Computed values

When a Zn atom (bonded to 4 O; 2.63 Å from the defect) at an O vacancy (charge +2; the missing O was bonded to 2 In, 1 Ga and 1 Zn; nearest metals Ga at 2.1 Å, In at 2.4 Å, Zn at 2.6 Å, In at 2.8 Å and Zn at 3.2 Å) in amorphous form of InGaZnO₄ is calculated with HSE06 on r2SCAN geometries (remark: such values missed their lab check; a learned potential made the glass; includes a lasting rearrangement of the glass), the C_Q (e²qQ/h) of ⁶⁷Zn is 29.4 MHz.